Within PBEsol + Boltzmann transport, the Sc-Pt-Ga compound ScPtGa (space group Pnma) (remark: the same calculation in r2SCAN missed its lab check) is found to have a phonon-limited resistivity at 373 K (along a) of 29.5 μΩ cm, a phonon-limited resistivity at 373 K (along b) of 34.6 μΩ cm, a phonon-limited resistivity at 373 K (along c) of 55.2 μΩ cm and a phonon-limited resistivity at 373 K (averaged over directions) of 37.1 μΩ cm.